Calculated properties

Crystal  Symmetry  Functional  Result
CdCu2Zr  Fm-3m, No. 225  r²SCAN  average Bader volume per Zr atom 14.5 Å^3; average Bader volume per Cu atom 15.7 Å^3; average Bader volume per Cd atom 18.1 Å^3
AgBr8Ga2Rb  P-3, No. 147  r2SCAN+rVV10  average Bader volume per Rb atom 31.1 Å^3; average Bader volume per Ag atom 19.9 Å^3; average Bader volume per Ga atom 12.8 Å^3; average Bader volume per Br atom 36.9 Å^3
BaErMn2O5  P4/nmm, No. 129  r2SCAN+U  average Bader volume per Ba atom 22.2 Å^3; average Bader volume per Er atom 12.4 Å^3; average Bader volume per Mn atom 9.3 Å^3; average Bader volume per O atom 12.6 Å^3
Ba3CrO9U2  Cm, No. 8  r2SCAN+U  average Bader volume per Ba atom 23.3 Å^3; average Bader volume per Cr atom 7.9 Å^3; average Bader volume per U atom 15.3 Å^3; average Bader volume per O atom 13.8 Å^3
Cu2NiCr3Se8  R-3m  r²SCAN  average Bader volume per Cu atom 14.9 Å^3; average Bader volume per Ni atom 11.0 Å^3; average Bader volume per Cr atom 10.4 Å^3; average Bader volume per Se atom 25.2 Å^3
C28H46Ni  P-1, No. 2  r2SCAN+rVV10  average Bader volume per Ni atom 11.7 Å^3; average Bader volume per C atom 9.1 Å^3; average Bader volume per H atom 7.0 Å^3
Ca3Pt5Zn6  Pmmn, No. 59  r²SCAN  average Bader volume per Ca atom 12.9 Å^3; average Bader volume per Pt atom 25.3 Å^3; average Bader volume per Zn atom 14.2 Å^3
MgMn3Pd6  P-1, No. 2  r²SCAN  average Bader volume per Mg atom 5.4 Å^3; average Bader volume per Mn atom 11.5 Å^3; average Bader volume per Pd atom 18.4 Å^3
BaHgS4Sn  Ama2, No. 40  r2SCAN+rVV10  average Bader volume per Ba atom 27.0 Å^3; average Bader volume per Hg atom 24.6 Å^3; average Bader volume per Sn atom 17.7 Å^3; average Bader volume per S atom 30.8 Å^3
Ca2PPd6Si  Pmmn, No. 59  r²SCAN  average Bader volume per Ca atom 13.9 Å^3; average Bader volume per Pd atom 21.6 Å^3; average Bader volume per Si atom 13.6 Å^3; average Bader volume per P atom 15.3 Å^3
Al3Ca4Sn  Pmm2, No. 25  r²SCAN  average Bader volume per Ca atom 16.7 Å^3; average Bader volume per Al atom 38.8 Å^3; average Bader volume per Sn atom 49.1 Å^3
AlBa2Te5Y  Cmc2_1, No. 36  r2SCAN+rVV10  average Bader volume per Ba atom 28.4 Å^3; average Bader volume per Y atom 16.6 Å^3; average Bader volume per Al atom 8.9 Å^3; average Bader volume per Te atom 47.4 Å^3